Computed values

HISS gives F on O's site in amorphous InGaZnO4 of low density (4.75 g/cm³) (at an O site originally bonded to Ga at 1.80 Å, Zn at 1.91 Å, Zn at 2.10 Å) (remark: a learned potential made the glass; not checked against measurements; one site in one model) a Fermi level, counted upwards from the conduction band minimum, at which the ion takes two electrons and parts into a neutral O vacancy and a distant ion (charge +1) of -0.19 eV.